r2SCAN+rVV10//rev-vdW-DF2 predicts that the SiHN(CH3)2* fragmentation step giving N(CH3)2* + SiH* on an W(110) slab (remark: the same calculation in rev-vdW-DF2 missed its lab check) has an activation barrier from the adsorbed reactant of 0.33 eV.
harmonic transition-state theory on optB88-vdW//rev-vdW-DF2 predicts that the elementary step CHCHCHCHCHO* + * → CHCHCHCHCO* + H* on Co(0001) (remark: the same calculation in rev-vdW-DF2 missed its lab check on barriers) has a log10 of the forward rate constant in s⁻¹ (200 °C) of 10.7, a log10 of the forward rate constant in s⁻¹ (300 °C) of 11.1, a log10 of the forward rate constant in s⁻¹ (400 °C) of 11.4 and a log10 of the backward rate constant in s⁻¹ (300 °C, per site at unit coverages) of 9.1.
B2GP-PLYP-D3(BJ)//ωB97X-D3(BJ) gives gaseous TaCl5(PH3) (name: pentachloro(phosphine)tantalum) (remark: not checked against measurements) a vertical ionization energy of 10.41 eV, a vertical electron affinity of 1.95 eV, an adiabatic electron affinity of 2.28 eV and an anion vertical detachment energy of 2.61 eV.
HSE06 on r2SCAN geometries predicts that slip by 1/2[1-10] on (111) in ZnSe [F-43m] (in the glide set) (remark: not checked against measurements) has a unstable stacking fault energy (also relaxed sideways) of 708 mJ/m².
r2SCAN+rVV10//rev-vdW-DF2 predicts that SiI3 on Ni/Si-terminated NiSi(111) (remark: the same calculation in rev-vdW-DF2 missed its lab check) has a formation energy (against HI(g), SiH4(g) and H2(g)) of -3.86 eV.
r2SCAN+rVV10 predicts that the removal of one surface atom as IrH(g) on initially unpassivated iridium (111) surface with hydrogen adsorbed to an areal density of 3.9 atoms/nm² (periodic surface cell, 0.76 nm² in area) (remark: not checked against measurements; an upper bound) has a removal energy (at the easiest site found, with any ligands taken from the surface) of 8.94 eV.
r2SCAN+rVV10 gives Mg in place of Al paired with O in place of N at the 180° domain wall on (10-10) in wurtzite AlN (the zigzag inversion boundary IDB*, charge 0, defect at (0.333, 0.667, 0) and (-0.333, 0.333, 0) of the non-polar parent's cell, one defect per 93 Å² of wall) (remark: not checked against measurements) a binding energy to the wall (positive if they attract) of 0.208 eV and a size of its energy difference between the two domains of 0.000 eV.
RPBE//rev-vdW-DF2 predicts that AlH(CH3)_ad on the Al3Sc(111) facet terminated by both Al and Sc in the presence of 16.4 preadsorbed aluminum atoms per nm² (slab area 1.16 × 10⁻¹⁴ cm² per cell) (remark: the same calculation in rev-vdW-DF2 missed its lab check on clean surfaces; the surface itself rearranges; an adsorbed state may be short-lived) has a formation energy (against Al(s) and CH4(g)) of 0.63 eV and a change in adsorption energy from the clean surface (positive if weaker) of 0.57 eV.
transition-state theory on r2SCAN+rVV10 gives the reaction MoO2Cl2 → MoO2Cl* + Cl* at a full inhibitor layer of trimethoxy(propyl)silane (bound by Si(nPr)(OMe)3 + H* → SiC5H13O2* + CH4O; 2.5 per nm²), less one molecule per cell, on a-HfO2 with an OH site density of 6.7 sites/nm² (surface cell area 1.19 nm², p = 10 Pa) (remark: not checked against measurements; from a constrained structure, not a true saddle; one patch of a glass that a learned potential made; with estimated vibrations) a log10 of the prefactor of the reaction from the adsorbed state in s⁻¹ (400 °C) of 12.5 and a log10 of the rate constant of the reaction from the adsorbed state in s⁻¹ (400 °C) of 9.5.
CCSD(T)//ωB97X-D3(BJ) gives the gas-phase dissociative ionization e⁻ + SiH3(OtBu) → SiH2(OtBu) + H⁺ + 2 e⁻ (remark: not checked against measurements) a thermochemical threshold energy at 0 K of 17.53 eV.
G0W0@r2SCAN + r2SCAN relaxation energies predicts that As_O in alpha-Ga2O3 [R-3c, No. 167] (remark: the host's gap may be too narrow; not converged with the cell's size; not checked against measurements) has a transition level above valence band (+1/-1) of 3.63 eV.
r2SCAN meta-GGA gives Bi at the Σ3 (112)[1-10] symmetric tilt grain boundary in fcc Cu (one solute atom per 0.63 nm²) (remark: only its sign was checked against measurements) a Rice-Wang change in the work of separation per solute atom (negative if embrittling) (solute at its most stable site on either fracture surface) of -2.47 eV and a change in the work of separation per area (solute at its most stable site on either fracture surface) of -0.63 J/m².
r2SCAN+rVV10 predicts that initially unpassivated nickel (111) surface with chlorine adsorbed to an areal density of 4.8 atoms/nm² (periodic surface cell, 0.62 nm² in area) (remark: its electronic state is in doubt; this method missed its lab check on level shifts) has a work function of 5.15 eV and a change in work function from the unmodified surface of 0.21 eV.
r2SCAN+rVV10 gives the antipolar Pbca phase of Hf0.5Zr0.5O2 with 3.12% cation-site Al and 1.56% anion-site F substitution (unstressed, disorder represented by a single Zr16Hf15AlO63F quasirandom cell) (remark: not checked against measurements) an energy relative to the polar Pca21 phase of -5.4 meV per formula unit.
rev-vdW-DF2 predicts that Al/Co-terminated CoAl(110) with one Co atom 0.2 Å below the surface replaced by B has a height of B above the clean surface's top atoms of -0.37 Å, a displacement of B from the lattice site of 0.53 Å, a distance from B to the nearest Co of 2.06 Å, a distance from B to the nearest Al of 2.16 Å, a Bader charge of B of -1.37 e and a largest displacement of a host atom of 0.28 Å.
RPBE on rescaled r2SCAN geometries gives interstitial Cl in TaN [P-62m] (Cl takes a site of N and pushes that atom out, under 1 bar each of HCl and H2, if no compound forms) (remark: not checked against measurements; the small cell strains the interstitial, raising its energy) a log10 of the solubility in Cl atoms per host atom (100 °C) of -110.0, a log10 of the solubility in Cl atoms per host atom (400 °C) of -63.3 and a log10 of the solubility in Cl atoms per host atom (800 °C) of -41.6.